Calculated properties

Calculations on a neutral barium vacancy defect (VBa) in BaS2 (space group C2/c) (24-atom supercell, Ba-rich conditions) with PBE+D4 (remark: doubtful: it includes the strain energy of another functional's geometry) yield an energy of formation of 6.4 eV.
Calculations on nitrogen replacing oxygen (NO) (site 7 of 8) in ordered Mg0.5Zn0.5O (space group P3m1) (dopant: N, 4.17%) with DFT (LDA) (remark: doubtful) yield a total spin magnetic moment of the cell of 0.362 Bohr magnetons and a maximum site-projected spin moment of 0.142 Bohr magnetons.
Calculations on a neutral silicon antisite on the carbon site (SiC) in CGeSi2 (space group P63mc) (32-atom supercell, referenced to the pure elements) with DFT-PBE (remark: doubtful: it includes the strain energy of another functional's geometry) yield an energy of formation of 0.0 eV.
Calculations on cadmium replacing indium (CdIn) in GaInO3 (space group R3c) (dopant: Cd, 12.5%) with DFT-PBEsol yield a total spin magnetic moment of the cell of 0.999 Bohr magnetons and a maximum site-projected spin moment of 0.097 Bohr magnetons.
Calculations on the (001) surface plane of orthorhombic GeNi (space group Pnma) (8.6-Å-thick slab) with BLYP yield an electronic DOS in a window of about ±0.2 eV centered on the Fermi energy of 0.503 states/eV per atom.
Calculations on NW (space group P63mc) with DFT-PBE yield an electronic DOS in a window of about ±0.4 eV centered on the Fermi energy of 0.682 states/eV per atom.
Calculations on AsIn6Sb5 (space group P3m1) with DFT-r2SCAN yield a calculated gap between the highest occupied and lowest unoccupied levels of 0.000 eV.
With WC, we obtain for Cu an electronic DOS in a window of about ±0.2 eV centered on the Fermi energy of 0.300 states/eV per atom and an average electron speed at the Fermi level of 10.86 10⁵ m/s.
With DFT (LDA), we obtain for the (100) surface of ZrTiN (space group Pmn21) (6.4 Å film) an electronic DOS in a window of about ±0.2 eV centered on the Fermi energy of 1.006 states/eV per atom.
Calculations on Sn substituting for In (site 2 of 2) in In2ScGaO6 (space group R3) (1 in 8) with DFT (LDA) (remark: doubtful: it includes the strain energy of another functional's geometry) yield a substitutional energy of 1.2 eV.
With PBE+D3(BJ), we obtain for a two-dimensional crystal of BrCuTe (space group Fddd) (1-layer slab) an EA of 4.2 eV.
With DFT (LDA), we obtain for the (110) surface plane of NTi (8.9-Å-thick slab) a surface energy σ of 3.2 J/m2.
With r2SCAN+D3(BJ), we obtain for yttrium replacing hafnium (YHf) (next to 6 Se) in HfSe3TaTe (space group Pm) (dopant: Y, 12.5%) a mean distance between the dopant and its 6 nearest neighbours of 2.792 angstrom.
With PET-OMat-S (machine-learned potential), we obtain for the (100) surface plane of GeSi3Sn2 (space group Imm2) (H-terminated 6.1 Å slab) a surface energy γ relative to the bulk crystal and gas-phase H2 of 0.109 J/m2.
With DFT-PBE, we obtain for the (100) surface plane of Co2Cu (space group I4/mmm) (6.4-Å-thick slab) a magnetic moment per atom of 1.2 Bohr magnetons per atom.
Calculations on germanium replacing phosphorus (GeP) in Al3As2P (space group P3m1) (biaxial ε∥ = +1.2% in (0001) ({111} in cubic indices), 1/4 substitution) with SCAN (remark: doubtful) yield a total spin magnetic moment of the cell of 0.448 Bohr magnetons and a maximum site-projected spin moment of 0.039 Bohr magnetons.